First-principles data

hydroxylated α-cristobalite SiO$_{2}$(101) (single silanols, 4.9 OH/nm²), band of the O-H stretch of weakly hydrogen-bonded OH bonded to Si (one mode per cell) at the reacting site after the step O-H* + GaMe3 → O-GaMe2* + CH4, 1.6 nm² supercell; rev-vdW-DF2 (remark: not checked against measurements; the product may have lower forms); infrared intensity (per cell, field normal to the surface): 8.9 km/mol
H-terminated Si(110) (one H per surface Si atom), band of the Si-H stretch of SiH bonded to three Si (one mode per cell) at the reacting site before the step Si-H* + HfCl4 → Si-HfCl3* + HCl, 1.3 nm² supercell; DFT (PBEsol) (remark: not checked against measurements); infrared intensity (per cell, field normal to the surface): 7.8 km/mol